Computed values

Compound & Symmetry & Functional & Poisson's ratio νH in the Hill approximation & Polycrystalline longitudinal sound velocity [km/s] & Isotropic aggregate VS [km/s] & Elastic Debye temperature θD [K] \\
\hline
magnesium yttrium nitride (MgY3N) & Pm-3m & r2SCAN & 0.225 & 5.745 & 3.421 & 395.2 \\